Relaxed structures from a DFT study of Mg on Si's site at the Si core of the basal 90° Shockley partial in SiC (P63mc)

They can include metastable forms and reference structures, such as a clean host or a free molecule. Learned potentials proposed many of the starting structures, and made any amorphous part.

The defect in the dipole's cell (C448MgSi447), relaxed in r2SCAN:
896
Lattice="19.5304 -20.1947 -1.4829 17.7455 20.1947 1.5496 0 0 12.3107" pbc="T T T"
C 7.009 -2.977 -0.085
Si 5.33 -2.253 -0.102
C 19.095 -17.97 -0.026
Si 20.897 -17.346 -0.03
C 20.98 -15.453 -0.007
C 15.682 -15.422 -0.005
Si 17.46 -14.8 -0.002
Si 22.774 -14.829 -0.003
C 17.498 -12.907 0.016
C 22.813 -12.925 0.022
Si 15.736 -12.272 0.018
Si 21.041 -12.288 0.022
Si 26.388 -12.319 0.044
C 10.43 -10.409 0.025
C 15.736 -10.394 0.035
C 21.051 -10.394 0.039
C 26.398 -10.403 0.049
Si 13.963 -9.773 0.035
Si 19.272 -9.759 0.04
Si 24.618 -9.753 0.047
C 8.648 -7.947 0.005
Si 10.42 -7.353 0.037
C 31.804 -5.314 0.033
Si 6.933 -4.851 -0.033
Si 28.167 -4.588 0.033
C 33.714 -2.804 0.004
C 28.15 -2.618 0.002
Si 31.938 -2.155 -0.006
C 13.942 -7.896 0.051
C 19.251 -7.863 0.058
C 24.613 -7.839 0.059
C 29.972 -7.832 0.05
Si 15.697 -7.255 0.059
Si 21.023 -7.231 0.061
Si 26.396 -7.186 0.061
C 10.412 -5.504 0.061
C 15.646 -5.372 0.082
C 20.971 -5.339 0.08
C 26.377 -5.268 0.07
Si 12.139 -4.816 0.083
Si 17.395 -4.725 0.085
Si 22.743 -4.693 0.085
C 12.084 -2.931 0.129
C 17.282 -2.833 0.107
C 22.634 -2.798 0.112
Si 15.486 -2.217 0.119
Si 20.805 -2.184 0.108
Si 26.173 -2.09 0.079
C 15.261 -0.333 0.147
C 20.593 -0.301 0.129
C 25.7 -0.337 0.053
Si 18.783 0.323 0.122
Si 24.032 0.349 0.123
Si 10.321 -2.406 0.155
Si 13.433 0.279 0.194
C 9.898 -0.573 0.451
C 8.309 -0.558 1.1
C 4.433 -2.874 1.448
Si 7.889 -2.39 1.441
C 2.925 -0.318 1.416
C 29.363 -0.175 1.413
Si 4.756 0.292 1.367
C 4.935 2.182 1.431
Si 6.777 2.766 1.438
Si 18.24 -17.331 1.515
C 23.655 -15.474 1.532
C 18.325 -15.441 1.533
Si 14.832 -14.772 1.54
Si 20.108 -14.813 1.535
Si 7.766 -7.347 1.537
C 7.778 -5.491 1.521
C 30.965 -2.742 1.542
Si 2.709 -2.213 1.453
Si 34.657 -2.185 1.535
Si 29.145 -2.089 1.529
C 34.86 -0.29 1.505
Si 36.672 0.334 1.51
Si 31.354 0.421 1.479
C 31.558 2.289 1.523
Si 33.35 2.889 1.528
Si 28.148 3.038 1.523
C 6.819 4.674 1.493
Si 29.953 5.468 1.546
C 12.207 9.775 1.55
Si 10.429 10.432 1.542
C 15.798 12.31 1.532
C 21.098 12.285 1.534
Si 17.583 12.932 1.529
Si 22.871 12.889 1.535
Si 12.238 12.972 1.531
C 17.64 14.826 1.509
C 22.906 14.766 1.511
Si 14.089 15.487 1.508
Si 19.431 15.453 1.503
C 19.547 17.351 1.473
Si 17.803 17.996 1.477
C 14.856 -12.891 1.556
C 20.15 -12.915 1.556
C 25.487 -12.95 1.576
Si 13.093 -12.262 1.557
Si 18.383 -12.281 1.558
Si 23.711 -12.299 1.566
C 13.089 -10.398 1.571
C 18.388 -10.393 1.575
C 23.724 -10.395 1.581
Si 11.313 -9.8 1.567
Si 16.614 -9.762 1.577
Si 21.942 -9.757 1.581
Si 27.29 -9.754 1.591
C 11.303 -7.94 1.577
C 16.589 -7.873 1.595
C 21.928 -7.853 1.597
C 27.294 -7.828 1.597
Si 13.054 -7.294 1.592
Si 18.353 -7.241 1.6
Si 23.708 -7.213 1.601
Si 29.077 -7.182 1.587
C 13.02 -5.421 1.618
C 18.298 -5.354 1.619
C 23.669 -5.315 1.618
C 29.086 -5.249 1.575
Si 9.542 -4.915 1.601
Si 14.754 -4.749 1.625
Si 20.058 -4.713 1.623
Si 30.908 -4.66 1.567
Si 25.449 -4.648 1.625
C 19.941 -2.821 1.643
Si 18.133 -2.201 1.646
Mg 26.681 0.474 1.609
C 10.512 2.085 1.647
C 15.945 2.202 1.644
C 21.267 2.229 1.635
C 26.453 2.505 1.596
Si 12.308 2.768 1.644
Si 17.71 2.836 1.632
Si 23.012 2.87 1.625
C 12.239 4.671 1.601
C 17.62 4.726 1.605
C 22.932 4.759 1.602
C 28.203 4.889 1.552
Si 8.627 5.284 1.56
Si 14.024 5.33 1.599
Si 19.386 5.364 1.6
Si 24.674 5.433 1.591
C 8.636 7.215 1.554
C 13.993 7.238 1.576
C 19.342 7.258 1.579
C 24.646 7.306 1.577
C 29.962 7.334 1.565
Si 12.205 7.861 1.568
Si 17.561 7.879 1.575
Si 22.872 7.896 1.576
Si 28.182 7.928 1.566
C 17.551 9.771 1.556
C 22.857 9.769 1.561
Si 15.776 10.407 1.55
Si 21.089 10.398 1.554
Si 26.397 10.384 1.565
C 9.557 -3.085 1.666
C 14.653 -2.857 1.656
C 25.372 -2.747 1.668
Si 12.87 -2.259 1.678
Si 23.513 -2.154 1.656
C 17.93 -0.316 1.661
C 23.275 -0.275 1.707
Si 16.115 0.309 1.676
Si 21.456 0.34 1.672
C 12.58 -0.376 1.76
Si 10.707 0.186 1.89
Si 7.491 0.207 2.747
C 5.616 -0.36 2.877
Si 20.898 -17.346 3.047
Si 6.933 -4.85 3.045
C 7.009 -2.977 2.993
Si 5.33 -2.253 2.975
C 32.201 -0.257 3.006
Si 2.067 0.321 2.963
Si 34.022 0.353 3.037
Si 28.964 0.581 3.035
C 7.685 2.104 2.967
C 2.236 2.212 2.986
Si 4.053 2.825 2.978
Si 5.929 5.329 3.034
C 14.969 14.844 3.049
C 20.286 14.809 3.046
Si 22.068 15.423 3.041
Si 16.773 15.466 3.044
C 16.884 17.365 3.02
C 19.097 -17.97 3.05
C 20.981 -15.453 3.07
C 15.689 -15.42 3.074
Si 17.463 -14.798 3.076
Si 22.775 -14.829 3.075
C 17.499 -12.906 3.094
C 22.813 -12.925 3.1
Si 15.737 -12.271 3.097
Si 21.041 -12.287 3.099
Si 26.388 -12.319 3.122
C 10.43 -10.408 3.104
C 15.737 -10.393 3.112
C 21.052 -10.393 3.116
C 26.398 -10.403 3.127
Si 13.964 -9.773 3.113
Si 19.273 -9.759 3.118
Si 24.618 -9.753 3.124
C 8.648 -7.947 3.083
C 13.942 -7.896 3.129
C 19.251 -7.864 3.135
C 24.615 -7.839 3.137
C 29.972 -7.831 3.128
Si 10.42 -7.352 3.115
Si 15.697 -7.255 3.137
Si 21.024 -7.231 3.139
Si 26.398 -7.189 3.139
C 10.412 -5.504 3.139
C 31.806 -5.315 3.106
Si 28.183 -4.607 3.122
C 33.721 -2.807 3.078
C 28.189 -2.656 3.107
Si 31.949 -2.154 3.07
C 34.194 2.241 3.061
C 28.983 2.394 3.083
Si 9.546 2.691 3.138
Si 25.616 2.969 3.138
Si 30.765 2.96 3.075
C 9.529 4.624 3.117
C 14.939 4.709 3.144
C 20.283 4.737 3.142
C 25.554 4.844 3.141
C 30.807 4.822 3.088
Si 11.322 5.294 3.131
Si 16.714 5.352 3.139
Si 22.04 5.38 3.136
Si 27.304 5.475 3.095
C 11.311 7.217 3.108
C 16.673 7.252 3.117
C 21.999 7.268 3.117
C 27.3 7.336 3.105
Si 9.531 7.861 3.093
Si 14.886 7.871 3.112
Si 20.223 7.883 3.114
Si 25.521 7.917 3.112
C 9.537 9.783 3.082
C 14.882 9.772 3.092
C 20.208 9.768 3.096
C 25.512 9.779 3.105
Si 13.105 10.414 3.086
Si 18.439 10.403 3.091
Si 23.738 10.389 3.097
C 13.124 12.328 3.07
C 18.456 12.3 3.071
C 23.739 12.262 3.079
Si 14.917 12.944 3.067
Si 20.233 12.919 3.068
C 15.646 -5.373 3.16
C 20.971 -5.341 3.157
C 26.386 -5.272 3.153
Si 12.139 -4.816 3.161
Si 17.395 -4.726 3.162
Si 22.742 -4.695 3.161
C 12.084 -2.931 3.207
C 17.281 -2.835 3.183
C 22.631 -2.802 3.185
Si 10.32 -2.406 3.233
Si 15.485 -2.218 3.196
Si 20.806 -2.189 3.182
Si 26.288 -2.097 3.218
C 15.26 -0.333 3.223
C 20.599 -0.305 3.198
Si 18.787 0.323 3.194
Si 24.186 0.392 3.227
C 13.25 2.171 3.195
C 18.618 2.215 3.173
C 23.907 2.265 3.172
Si 15.025 2.817 3.178
Si 20.373 2.85 3.166
Si 13.432 0.279 3.271
C 9.897 -0.573 3.529
C 26.111 -0.256 3.451
C 8.308 -0.558 4.178
Si 4.756 0.292 4.445
C 4.433 -2.874 4.526
Si 7.889 -2.39 4.519
Si 2.709 -2.213 4.531
C 2.925 -0.318 4.493
C 29.653 -0.215 4.498
C 4.935 2.182 4.509
Si 6.777 2.766 4.516
C 19.548 17.35 4.549
C 17.997 19.892 4.529
Si 18.245 -17.331 4.594
C 23.655 -15.474 4.61
C 18.328 -15.44 4.611
Si 14.836 -14.768 4.617
Si 20.11 -14.812 4.613
C 14.859 -12.888 4.633
C 20.151 -12.914 4.634
Si 13.092 -12.264 4.635
Si 18.384 -12.281 4.636
Si 23.712 -12.299 4.644
C 13.089 -10.4 4.648
Si 11.313 -9.8 4.645
Si 7.766 -7.347 4.615
C 7.778 -5.491 4.598
Si 30.924 -4.671 4.649
C 31.002 -2.767 4.626
Si 34.662 -2.186 4.612
Si 29.213 -2.088 4.612
C 34.866 -0.29 4.579
Si 36.676 0.334 4.586
Si 31.442 0.395 4.566
C 31.586 2.281 4.601
Si 33.363 2.889 4.607
C 6.819 4.674 4.571
C 28.181 4.88 4.632
Si 8.627 5.284 4.637
Si 29.947 5.462 4.633
C 8.636 7.215 4.631
C 29.956 7.329 4.643
Si 12.205 7.861 4.645
Si 28.18 7.93 4.644
C 12.207 9.775 4.627
C 17.551 9.771 4.633
C 22.856 9.77 4.638
Si 10.429 10.432 4.62
Si 15.776 10.406 4.628
Si 21.089 10.398 4.632
Si 26.397 10.386 4.643
C 15.798 12.31 4.608
C 21.098 12.286 4.611
Si 17.583 12.932 4.606
Si 22.87 12.889 4.612
Si 12.238 12.971 4.606
C 17.64 14.826 4.585
C 22.906 14.766 4.589
Si 14.092 15.485 4.585
Si 19.432 15.452 4.58
Si 17.804 17.995 4.553
C 25.487 -12.95 4.653
C 18.389 -10.393 4.653
C 23.724 -10.394 4.659
Si 16.614 -9.762 4.655
Si 21.942 -9.757 4.659
Si 27.291 -9.755 4.67
C 11.303 -7.94 4.655
C 16.589 -7.873 4.673
C 21.928 -7.855 4.675
C 27.296 -7.829 4.675
Si 13.054 -7.293 4.67
Si 18.353 -7.241 4.677
Si 23.706 -7.216 4.679
Si 29.08 -7.184 4.67
C 13.02 -5.42 4.695
C 18.297 -5.355 4.697
C 23.667 -5.32 4.695
C 29.096 -5.253 4.662
Si 9.541 -4.915 4.679
Si 14.754 -4.75 4.703
Si 20.057 -4.714 4.699
Si 25.447 -4.659 4.701
C 9.556 -3.085 4.743
C 14.653 -2.858 4.733
C 19.939 -2.822 4.717
C 25.364 -2.767 4.733
Si 18.132 -2.202 4.721
Si 23.512 -2.163 4.721
C 17.93 -0.317 4.732
C 23.301 -0.278 4.743
Si 21.465 0.339 4.723
C 10.512 2.085 4.724
C 15.945 2.202 4.72
C 21.271 2.229 4.706
C 26.441 2.389 4.725
Si 12.307 2.768 4.721
Si 17.71 2.836 4.707
Si 23.012 2.875 4.703
Si 28.157 3.039 4.651
C 12.239 4.671 4.679
C 17.62 4.726 4.681
C 22.93 4.761 4.678
Si 14.024 5.33 4.677
Si 19.385 5.364 4.676
Si 24.67 5.438 4.668
C 13.993 7.238 4.653
C 19.342 7.258 4.656
C 24.644 7.31 4.656
Si 17.561 7.879 4.652
Si 22.871 7.897 4.653
Si 12.869 -2.259 4.755
C 12.579 -0.376 4.837
Si 16.115 0.309 4.751
Si 10.707 0.186 4.968
Si 26.672 0.547 5.012
Si 7.491 0.207 5.825
C 5.615 -0.36 5.955
Si 2.067 0.321 6.042
Si 28.84 0.566 5.985
C 7.684 2.104 6.045
C 19.1 -17.97 6.13
Si 20.899 -17.346 6.126
C 20.982 -15.452 6.148
Si 6.933 -4.85 6.122
C 7.008 -2.977 6.071
Si 5.33 -2.253 6.053
C 32.249 -0.267 6.098
Si 34.042 0.351 6.124
C 2.236 2.212 6.064
C 34.205 2.241 6.141
Si 4.053 2.825 6.056
Si 5.929 5.329 6.111
C 13.125 12.328 6.147
C 18.456 12.301 6.148
Si 14.918 12.943 6.144
Si 20.233 12.919 6.146
C 14.971 14.842 6.126
C 20.286 14.809 6.123
Si 22.068 15.423 6.119
Si 16.774 15.465 6.121
C 16.887 17.364 6.097
C 15.69 -15.421 6.151
Si 17.463 -14.799 6.153
Si 22.775 -14.829 6.153
C 17.5 -12.906 6.172
C 22.814 -12.925 6.177
Si 15.738 -12.271 6.174
Si 21.041 -12.288 6.177
Si 26.388 -12.32 6.2
C 10.429 -10.409 6.181
C 15.737 -10.393 6.19
C 21.051 -10.393 6.194
C 26.398 -10.404 6.205
Si 13.964 -9.774 6.191
Si 19.273 -9.759 6.196
Si 24.619 -9.754 6.202
C 8.648 -7.946 6.16
C 13.942 -7.896 6.207
C 19.251 -7.864 6.213
C 24.615 -7.838 6.215
C 29.974 -7.834 6.208
Si 10.42 -7.352 6.193
Si 15.697 -7.256 6.214
Si 21.023 -7.232 6.217
Si 26.4 -7.188 6.217
C 10.412 -5.504 6.217
C 15.646 -5.373 6.237
C 20.97 -5.341 6.234
C 26.386 -5.269 6.23
C 31.813 -5.322 6.189
Si 12.139 -4.815 6.238
Si 17.394 -4.726 6.239
Si 22.741 -4.695 6.237
Si 28.178 -4.589 6.197
C 33.735 -2.814 6.159
C 28.174 -2.609 6.171
Si 31.97 -2.158 6.153
C 18.615 2.215 6.247
C 29.027 2.413 6.153
Si 9.546 2.691 6.215
Si 20.369 2.849 6.24
Si 25.572 2.979 6.246
Si 30.775 2.959 6.152
C 9.529 4.624 6.194
C 14.939 4.709 6.221
C 20.281 4.737 6.218
C 25.546 4.841 6.212
C 30.818 4.828 6.164
Si 11.322 5.294 6.208
Si 16.714 5.352 6.215
Si 22.036 5.381 6.212
Si 27.298 5.478 6.178
C 11.312 7.217 6.186
C 16.673 7.252 6.194
C 21.997 7.269 6.194
C 27.295 7.336 6.182
Si 9.531 7.86 6.171
Si 14.887 7.871 6.189
Si 20.222 7.884 6.191
Si 25.518 7.92 6.19
C 9.537 9.783 6.16
C 14.882 9.772 6.17
C 20.207 9.769 6.174
C 25.511 9.78 6.183
Si 13.105 10.414 6.164
Si 18.438 10.404 6.168
Si 23.737 10.39 6.175
C 23.738 12.263 6.156
C 12.084 -2.931 6.285
C 17.28 -2.834 6.259
C 22.629 -2.8 6.255
Si 10.32 -2.406 6.311
Si 15.485 -2.218 6.273
Si 20.803 -2.188 6.254
Si 26.22 -2.08 6.278
C 15.259 -0.333 6.298
C 20.603 -0.303 6.26
Si 13.432 0.279 6.348
Si 18.786 0.323 6.263
Si 24.066 0.367 6.329
C 13.249 2.171 6.272
C 23.874 2.26 6.257
Si 15.025 2.817 6.254
C 25.848 -0.227 6.459
C 9.897 -0.573 6.607
C 8.308 -0.558 7.255
C 29.638 -0.199 7.518
Si 4.755 0.292 7.523
C 4.432 -2.874 7.604
Si 7.889 -2.39 7.596
Si 2.708 -2.213 7.609
C 2.923 -0.318 7.573
Si 31.416 0.388 7.621
C 4.935 2.182 7.587
Si 6.777 2.766 7.593
C 6.819 4.673 7.649
C 19.549 17.35 7.627
Si 17.805 17.995 7.631
C 17.997 19.892 7.608
Si 18.242 -17.332 7.672
C 23.655 -15.474 7.688
C 18.327 -15.441 7.689
Si 14.832 -14.772 7.692
Si 20.109 -14.812 7.691
C 14.857 -12.89 7.709
C 20.15 -12.915 7.711
C 25.487 -12.95 7.731
Si 13.092 -12.265 7.712
Si 18.383 -12.281 7.713
Si 23.711 -12.299 7.722
C 13.089 -10.4 7.726
C 18.388 -10.394 7.731
C 23.724 -10.395 7.737
Si 11.313 -9.801 7.723
Si 16.614 -9.761 7.733
Si 21.941 -9.758 7.737
Si 27.292 -9.756 7.747
C 11.303 -7.94 7.732
Si 7.766 -7.347 7.693
Si 13.055 -7.293 7.747
Si 29.079 -7.18 7.745
C 7.778 -5.491 7.676
C 29.093 -5.244 7.735
Si 30.922 -4.666 7.725
C 30.998 -2.763 7.699
Si 34.666 -2.187 7.693
Si 29.207 -2.057 7.677
C 34.876 -0.292 7.667
Si 36.679 0.334 7.669
C 31.592 2.277 7.676
Si 33.363 2.886 7.683
Si 28.165 3.033 7.7
C 28.179 4.879 7.706
Si 8.627 5.284 7.715
Si 24.663 5.438 7.746
Si 29.948 5.46 7.706
C 8.636 7.215 7.709
C 13.994 7.238 7.731
C 19.341 7.258 7.733
C 24.643 7.308 7.731
C 29.955 7.328 7.72
Si 12.206 7.861 7.723
Si 17.561 7.879 7.73
Si 22.869 7.897 7.73
Si 28.179 7.929 7.723
C 12.208 9.775 7.705
C 17.55 9.771 7.711
C 22.856 9.77 7.716
Si 10.43 10.431 7.699
Si 15.776 10.406 7.705
Si 21.088 10.398 7.71
Si 26.397 10.387 7.721
C 15.798 12.31 7.686
C 21.098 12.286 7.689
Si 17.582 12.931 7.684
Si 22.87 12.89 7.69
Si 12.241 12.968 7.686
C 17.64 14.825 7.663
C 22.906 14.766 7.667
Si 14.098 15.481 7.664
Si 19.432 15.453 7.658
C 16.589 -7.873 7.75
C 21.927 -7.855 7.753
C 27.297 -7.831 7.752
Si 18.353 -7.241 7.755
Si 23.706 -7.215 7.756
C 13.02 -5.42 7.773
C 18.296 -5.354 7.774
C 23.664 -5.318 7.771
Si 9.541 -4.915 7.757
Si 14.754 -4.749 7.781
Si 20.056 -4.713 7.776
Si 25.444 -4.657 7.775
C 9.556 -3.085 7.821
C 14.654 -2.857 7.811
C 19.937 -2.821 7.791
C 25.349 -2.76 7.804
Si 12.87 -2.258 7.833
Si 18.13 -2.2 7.797
Si 23.486 -2.162 7.803
C 17.926 -0.315 7.804
C 23.214 -0.283 7.84
Si 16.113 0.309 7.825
Si 21.42 0.337 7.813
C 10.512 2.085 7.802
C 15.943 2.202 7.797
C 21.252 2.229 7.786
C 26.433 2.396 7.785
Si 12.308 2.768 7.799
Si 17.708 2.836 7.784
Si 22.989 2.878 7.785
C 12.24 4.671 7.756
C 17.618 4.726 7.758
C 22.922 4.764 7.756
Si 14.024 5.33 7.754
Si 19.384 5.364 7.753
C 12.581 -0.376 7.915
Si 10.708 0.186 8.045
Si 26.618 0.547 8.01
Si 7.491 0.207 8.903
C 5.616 -0.36 9.033
Si 28.817 0.553 8.994
C 7.009 -2.977 9.148
Si 5.33 -2.253 9.131
Si 2.066 0.321 9.123
C 7.685 2.104 9.123
C 2.236 2.212 9.143
Si 4.053 2.825 9.135
C 19.094 -17.97 9.21
Si 20.896 -17.346 9.205
C 20.98 -15.453 9.226
C 15.688 -15.423 9.227
Si 17.461 -14.8 9.23
Si 22.774 -14.829 9.231
C 17.499 -12.907 9.249
C 8.648 -7.947 9.238
Si 6.933 -4.85 9.2
C 33.729 -2.812 9.236
C 28.164 -2.61 9.24
Si 31.961 -2.154 9.227
C 32.229 -0.264 9.172
Si 34.027 0.351 9.201
C 34.203 2.24 9.219
C 29.009 2.399 9.214
Si 30.764 2.95 9.216
C 30.812 4.822 9.238
Si 5.929 5.329 9.189
Si 9.531 7.86 9.249
C 9.538 9.781 9.238
C 14.883 9.771 9.248
Si 13.105 10.413 9.242
Si 18.438 10.404 9.246
C 13.126 12.326 9.227
C 18.455 12.301 9.226
C 23.738 12.263 9.234
Si 14.918 12.942 9.223
Si 20.232 12.92 9.224
C 14.973 14.84 9.206
C 20.285 14.809 9.202
Si 22.067 15.424 9.197
Si 16.775 15.464 9.2
C 16.891 17.363 9.177
C 22.813 -12.925 9.255
Si 15.737 -12.272 9.251
Si 21.041 -12.288 9.254
Si 26.388 -12.32 9.277
C 10.429 -10.409 9.258
C 15.737 -10.393 9.267
C 21.051 -10.394 9.272
C 26.398 -10.403 9.283
Si 13.964 -9.773 9.267
Si 19.272 -9.76 9.273
Si 24.618 -9.754 9.279
C 13.942 -7.895 9.284
C 19.249 -7.865 9.291
C 24.614 -7.839 9.292
C 29.972 -7.831 9.285
Si 10.42 -7.353 9.271
Si 15.698 -7.255 9.292
Si 21.021 -7.233 9.294
Si 26.399 -7.191 9.291
C 10.412 -5.504 9.294
C 15.647 -5.372 9.315
C 20.966 -5.342 9.311
C 26.384 -5.277 9.299
C 31.809 -5.32 9.266
Si 12.14 -4.816 9.316
Si 17.395 -4.725 9.318
Si 22.736 -4.698 9.316
Si 28.173 -4.586 9.269
C 17.283 -2.832 9.338
C 22.615 -2.806 9.335
Si 20.793 -2.186 9.334
Si 26.209 -2.084 9.344
C 20.562 -0.304 9.342
Si 18.769 0.323 9.344
C 18.607 2.215 9.327
C 23.864 2.261 9.326
Si 9.546 2.691 9.293
Si 15.026 2.817 9.333
Si 20.36 2.852 9.322
Si 25.564 2.977 9.318
C 9.529 4.624 9.272
C 14.939 4.709 9.299
C 20.277 4.739 9.296
C 25.543 4.84 9.284
Si 11.323 5.294 9.286
Si 16.714 5.352 9.294
Si 22.032 5.383 9.292
Si 27.296 5.475 9.253
C 11.312 7.217 9.264
C 16.674 7.251 9.272
C 21.996 7.271 9.272
C 27.294 7.335 9.259
Si 14.887 7.871 9.267
Si 20.221 7.884 9.269
Si 25.518 7.921 9.266
C 20.207 9.769 9.251
C 25.511 9.781 9.259
Si 23.737 10.39 9.252
C 12.085 -2.931 9.363
Si 10.321 -2.406 9.388
Si 15.487 -2.217 9.351
C 15.263 -0.332 9.377
Si 13.433 0.279 9.426
Si 24.03 0.366 9.393
C 13.25 2.171 9.351
C 25.826 -0.226 9.465
C 9.898 -0.573 9.684
C 8.309 -0.558 10.333
C 29.596 -0.199 10.58
Si 4.756 0.292 10.601
C 4.433 -2.874 10.682
Si 7.889 -2.39 10.674
Si 2.709 -2.213 10.687
C 2.925 -0.318 10.65
Si 31.382 0.392 10.685
C 4.935 2.182 10.664
C 31.581 2.277 10.749
Si 6.777 2.766 10.671
C 6.819 4.673 10.726
C 17.64 14.826 10.743
C 22.906 14.766 10.745
Si 14.095 15.483 10.741
Si 19.431 15.453 10.736
C 19.548 17.351 10.707
Si 17.804 17.995 10.711
C 17.994 19.892 10.692
Si 18.236 -17.332 10.75
C 23.655 -15.474 10.765
C 18.323 -15.442 10.767
Si 14.832 -14.77 10.767
Si 20.107 -14.813 10.769
C 14.858 -12.89 10.786
C 20.149 -12.915 10.789
C 25.487 -12.95 10.809
Si 13.093 -12.263 10.788
Si 18.382 -12.282 10.791
Si 23.711 -12.299 10.8
C 13.089 -10.399 10.802
C 18.388 -10.394 10.809
C 23.724 -10.395 10.814
Si 11.313 -9.801 10.8
Si 16.614 -9.762 10.81
Si 21.94 -9.759 10.814
Si 27.29 -9.754 10.825
C 11.303 -7.94 10.81
C 16.589 -7.873 10.828
C 21.925 -7.857 10.83
C 27.295 -7.828 10.83
Si 7.766 -7.347 10.771
Si 13.055 -7.293 10.825
Si 18.353 -7.241 10.833
Si 23.702 -7.219 10.834
Si 29.076 -7.179 10.821
C 7.778 -5.491 10.754
C 23.658 -5.326 10.849
C 29.088 -5.245 10.81
Si 9.542 -4.915 10.834
Si 25.437 -4.671 10.84
Si 30.916 -4.665 10.8
C 30.986 -2.761 10.773
Si 34.656 -2.186 10.771
Si 29.189 -2.063 10.75
C 34.851 -0.29 10.752
Si 36.668 0.334 10.75
C 26.421 2.39 10.849
Si 33.354 2.885 10.757
Si 28.152 3.028 10.762
C 12.24 4.671 10.834
C 17.619 4.726 10.838
C 22.922 4.765 10.832
C 28.177 4.875 10.78
Si 8.627 5.284 10.793
Si 14.024 5.33 10.832
Si 19.384 5.364 10.834
Si 24.661 5.444 10.82
Si 29.945 5.458 10.78
C 8.636 7.215 10.787
C 13.994 7.238 10.809
C 19.342 7.258 10.812
C 24.641 7.314 10.805
C 29.955 7.326 10.797
Si 12.206 7.861 10.801
Si 17.561 7.879 10.808
Si 22.868 7.899 10.808
Si 28.179 7.928 10.8
C 12.207 9.775 10.783
C 17.551 9.771 10.789
C 22.855 9.772 10.793
Si 10.429 10.432 10.776
Si 15.777 10.406 10.784
Si 21.088 10.399 10.787
Si 26.397 10.385 10.798
C 15.798 12.31 10.766
C 21.098 12.286 10.767
Si 17.583 12.931 10.762
Si 22.87 12.889 10.768
Si 12.24 12.97 10.763
C 13.02 -5.42 10.851
C 18.297 -5.354 10.853
Si 14.754 -4.749 10.859
Si 20.057 -4.712 10.856
C 9.557 -3.085 10.899
C 14.655 -2.857 10.889
C 19.94 -2.819 10.877
C 25.336 -2.798 10.853
Si 12.87 -2.258 10.911
Si 18.132 -2.199 10.88
Si 23.484 -2.157 10.875
C 17.928 -0.314 10.894
C 23.169 -0.281 10.897
Si 16.114 0.309 10.909
Si 21.403 0.338 10.882
C 10.512 2.085 10.88
C 15.944 2.202 10.877
C 21.248 2.231 10.862
Si 12.308 2.768 10.877
Si 17.708 2.836 10.865
Si 22.991 2.877 10.864
C 12.581 -0.376 10.993
Si 26.552 0.53 11.048
Si 10.708 0.186 11.123
Si 7.492 0.207 11.98
Si 28.759 0.58 12.032
C 5.617 -0.36 12.11
Si 2.067 0.321 12.198
C 7.685 2.104 12.2
C 2.236 2.212 12.22
Si 4.053 2.824 12.212
C 32.16 -0.258 12.265
Si 34.001 0.355 12.287
C 34.188 2.241 12.299
C 29.007 2.406 12.281
Si 30.756 2.957 12.284
C 9.529 4.624 12.35
C 30.813 4.825 12.314
C 25.54 4.856 12.348
Si 5.929 5.329 12.267
Si 27.299 5.473 12.332
C 11.311 7.217 12.342
C 27.298 7.334 12.337
Si 9.531 7.861 12.326
Si 14.887 7.871 12.345
Si 20.223 7.883 12.348
Si 25.52 7.916 12.344
C 9.537 9.783 12.315
C 14.882 9.772 12.326
C 20.207 9.769 12.329
C 25.512 9.778 12.338
Si 13.105 10.414 12.32
Si 18.438 10.403 12.324
Si 23.738 10.389 12.33
C 13.125 12.328 12.305
C 18.456 12.301 12.304
C 23.738 12.262 12.312
Si 14.917 12.944 12.302
Si 20.233 12.919 12.302
C 14.97 14.843 12.285
C 20.286 14.809 12.279
Si 22.068 15.423 12.275
Si 16.773 15.466 12.278
C 16.884 17.366 12.256
C 13.25 2.171 12.429
C 18.614 2.215 12.409
C 23.873 2.257 12.397
Si 9.547 2.691 12.371
Si 15.025 2.817 12.412
Si 20.368 2.85 12.402
Si 25.58 2.987 12.4
C 14.939 4.709 12.377
C 20.282 4.738 12.377
Si 11.322 5.294 12.364
Si 16.714 5.352 12.372
Si 22.038 5.381 12.371
C 16.673 7.252 12.35
C 21.999 7.269 12.351
C 17.996 19.892 13.765
